Simulation summary

Calculations on the band of the Si-H stretch of SiH bonded to three Si (4 modes per cell) at the reacting site after the step GeCl4(g) → GeCl3* + Cl* (at two bonded surface atoms (bare Si and bare Si)) on H-terminated Si(110) (apart from the reaction site) (supercell cross-section 1.3 nm²) with PBEsol (remark: the product may have lower forms) yield a mean bond length ⟨r⟩ of the stretching bonds of 1.503 angstrom.
Calculations on the band of the symmetric C-H stretch of CH3 bonded to N (4 modes per cell) at the reacting site after the step Ti(NMe2)4 → Ti(NMe2)3* + NMe2* on bare Ru(0001) (1.0 nm² cell) with PBEsol (remark: the product may have lower forms) yield a mean bond length ⟨r⟩ of the stretching bonds of 1.115 angstrom.
Calculations on the band of the O-H stretch of hydrogen-bonded OH bonded to two Al (the lower in wavenumber of 2 such; one mode per cell) at the reacting site before the step O-H* + O-Hf(OH)3* → (O)2Hf(OH)2* + H2O (earlier: HfCl4 binds at O-H and loses Cl as HCl, then H2O replaces the grafted group's Cl with OH, releasing HCl (three times)) on hydroxylated (0001) surface of α-Al2O3 at a bridging OH coverage of 15.3 nm⁻² (supercell cross-section 1.4 nm²) with PBEsol yield a mean bond length ⟨r⟩ of the stretching bonds of 0.992 angstrom.
With r²SCAN+rVV10, we obtain for the band of the Si-O stretch of O bonded to Hf and Si (mixed with the Si-O stretch of OH bonded to Si; one mode per cell) at the reacting site before the step O-H* + O-Hf(C5H5)(NMe2)2* → (O)2Hf(C5H5)(NMe2)* + HNMe2 (earlier: HfCp(NMe2)3 binds at O-H and loses NMe2 as HNMe2) on a-SiO2 terminated by OH at an areal density of 4.1 nm⁻² (supercell cross-section 1.5 nm²) (remark: one small patch, and a learned potential made the glass) a mean bond length ⟨r⟩ of the stretching bonds of 1.613 angstrom, a longitudinal interatomic force constant (Cartesian IFC) of the bond of 26.0 eV/Å² and a weight of the assigned motion in the band of 51 %.
Calculations on the band of the O-H stretch of hydrogen-bonded OH bonded to Al (one mode per cell) at the reacting site after the step O-H* + SiMe3(NMe2) → O-SiMe3* + HNMe2 on OH/H-terminated AlN(10-10) (one OH on each surface Al, one H on each surface N) (supercell cross-section 0.9 nm²) with r²SCAN+rVV10 (remark: the product may have lower forms) yield a mean bond length ⟨r⟩ of the stretching bonds of 0.968 angstrom, a longitudinal interatomic force constant (Cartesian IFC) of the bond of 46.9 eV/Å² and a H···O H-bond distance of 2.10 angstrom.
With r²SCAN+rVV10, we obtain for the band of the Ta-Cl stretch of Cl bonded to Ta (one mode per cell) at the reacting site after the step O-H* + TaCl5 → O-TaCl4* + HCl on hydroxylated (-111) surface of monoclinic HfO2 with 2.3 terminal OH/nm² and 2.3 bridging OH/nm² (supercell cross-section 1.3 nm²) (remark: the product may have lower forms) a mean bond length ⟨r⟩ of the stretching bonds of 2.326 angstrom and a longitudinal interatomic force constant (Cartesian IFC) of the bond of 11.8 eV/Å².
Calculations on the band of the Si-N stretch of N bonded to three Ga and Si (mixed with the symmetric Ga-N stretch of N bonded to three Ga and Si; one mode per cell) at the reacting site after the step SiMe3(NMe2) → SiMe3* + NMe2* on bare (10-10) facet of GaN (supercell cross-section 1.0 nm²) with rev-vdW-DF2 (remark: the product may have lower forms) yield a mean bond length ⟨r⟩ of the stretching bonds of 1.814 angstrom.
With rev-vdW-DF2, we obtain for the band of the Si-N stretch of NH2 bonded to Si (2 modes per cell) at the reacting site before the step N-H* + SiMe2(NMe2)2 → N-SiMe2(NMe2)* + HNMe2 on (0001)-oriented β-Si3N4 with 6.0 NH2 and 6.0 NH surface species per nm² (supercell cross-section 1.5 nm²) a mean bond length ⟨r⟩ of the stretching bonds of 1.741 angstrom.
Calculations on the band of the Si-H stretch of SiH2 bonded to two O (the higher in wavenumber of 2 such; one mode per cell) at the reacting site after the step O-H* + O-SiH2(NEt2)* → (O)2SiH2* + HNEt2 (earlier: SiH2(NEt2)2 binds at O-H and loses NEt2 as HNEt2) on a-InGaZnO4 terminated by OH at an areal density of 6.9 nm⁻² (supercell cross-section 1.2 nm²) with r²SCAN+rVV10 (remark: one small patch, and a learned potential made the glass; the product may have lower forms) yield a mean bond length ⟨r⟩ of the stretching bonds of 1.483 angstrom and a longitudinal interatomic force constant (Cartesian IFC) of the bond of 16.4 eV/Å².
With rev-vdW-DF2, we obtain for the band of the symmetric C-H stretch of CH3 bonded to Al (one mode per cell) at the reacting site after the step AlMe3 → AlMe2* + Me* on clean Mo(110) surface (supercell cross-section 1.1 nm²) (remark: the product may have lower forms) a mean bond length ⟨r⟩ of the stretching bonds of 1.103 angstrom.
With rev-vdW-DF2, we obtain for the band of the antisymmetric Ru-C stretch of CH bonded to two C and Ru (mixed with the skeletal bend at CH bonded to two C and Ru; the higher in wavenumber of 2 such; 3 modes per cell) at the reacting site after the step Ru(EtCp)2 → C14H17Ru* + H* (Ru(EtCp)2 dissociates at a C-H bond of an ethyl's CH3) on clean Ir(111) surface (supercell cross-section 1.0 nm²) (remark: the product may have lower forms) a mean bond length ⟨r⟩ of the stretching bonds of 2.187 angstrom.
Calculations on the band of the O-H stretch of OH bonded to three La (the higher in wavenumber of 2 such; one mode per cell) at the reacting site before the step O-H* + O-HfCl3* → (O)2HfCl2* + HCl (earlier: HfCl4 binds at O-H and loses Cl as HCl) on hydroxylated hexagonal La2O3(0001) surface with 10.0 OH/nm² (supercell cross-section 1.2 nm²) with r²SCAN+rVV10 (remark: one of several forms of this termination) yield a mean bond length ⟨r⟩ of the stretching bonds of 0.962 angstrom and a longitudinal interatomic force constant (Cartesian IFC) of the bond of 50.2 eV/Å².
With rev-vdW-DF2, we obtain for the band of the Zn-O stretch of OH bonded to Mo and Zn (one mode per cell) at the reacting site after the step O-H* + MoO2Cl2 → O-MoO2Cl* + HCl on hydroxylated wurtzite ZnO(0001) surface at a bridging OH coverage of 5.6 nm⁻² (supercell cross-section 1.1 nm²) (remark: the slab has an unscreened polarization field; the product may have lower forms) a mean bond length ⟨r⟩ of the stretching bonds of 2.093 angstrom.
With r²SCAN+rVV10, we obtain for the band of the antisymmetric C-H stretch of CH3 bonded to N (the 3rd highest in wavenumber of 3 such; 6 modes per cell) at the reacting site after the step Si-H* + Hf(NMe2)4 → Si-Hf(NMe2)3* + HNMe2 on 4H-SiC(0001), with one H on each top Si atom (1.0 nm² cell) (remark: the product may have lower forms) a mean bond length ⟨r⟩ of the stretching bonds of 1.101 angstrom and a longitudinal interatomic force constant (Cartesian IFC) of the bond of 27.5 eV/Å².